Calculated properties

Calculations on Rh2Al5 (P63/mmc) with OFR2 (remark: doubtful: it includes the strain energy of another functional's geometry) yield a formation energy of -0.74 eV per atom.

With hybrid DFT (HSE06), we obtain for Co3Zn (P-6m2) (remark: doubtful: it includes the strain energy of another functional's geometry) a formation energy of -0.02 eV per atom.

With DFT (LDA), we obtain for PtZn8 (I4/mmm) (remark: doubtful: it includes the strain energy of another functional's geometry) a formation energy of -0.13 eV per atom.

With MACE-MPA-0 (machine-learned potential), we obtain for AgBi2SbTe4 (I4/mmm) a formation energy of -0.10 eV per atom.

With hybrid DFT (HSE06), we obtain for Mg2Zn5O7 (Immm) (remark: doubtful: it includes the strain energy of another functional's geometry) a formation energy of -1.83 eV per atom.

With DFT (LDA), we obtain for K4NaLiB2P4 (Cm) a formation energy of -0.43 eV per atom.

Calculations on Nb6Mo5Al (Immm) with optPBE-vdW (remark: doubtful: it includes the strain energy of another functional's geometry) yield a formation energy of -0.15 eV per atom.

With hybrid DFT (HSE06), we obtain for LaCuO3 (Pbcm) a formation energy of -2.04 eV per atom.

With MACE-MPA-0 (machine-learned potential), we obtain for Ca8Pd5AuZn2 (Fmm2) a formation energy of -0.63 eV per atom.

Calculations on Sc6Ag5Sn (Immm) with DFT (PBEsol) yield a formation energy of -0.38 eV per atom.

With DFT (PBEsol), we obtain for Ti2Co3Ga (P-3m1) a formation energy of -0.51 eV per atom.

With hybrid DFT (HSE06), we obtain for Mn2Co2Ni2Au2N (Fmmm) (remark: doubtful: it includes the strain energy of another functional's geometry) a formation energy of -0.12 eV per atom.

With r2SCAN+rVV10, we obtain for Sc3RhNi2 (P4/mmm) a formation energy of -0.67 eV per atom.

Calculations on a freestanding sheet of NbS2 (P-6m2) (1 layer thick) with PET-OMat-S (machine-learned potential) (remark: doubtful: it includes the strain energy of another functional's geometry) yield a formation energy of -1.02 eV per atom.

Calculations on Pd2InGa (P63/mmc) with PET-OMAD-S (machine-learned potential) yield a formation energy of -0.58 eV per atom.

With DFT (PBEsol), we obtain for Ca2AgGaSe4 (I-42m) a formation energy of -1.03 eV per atom.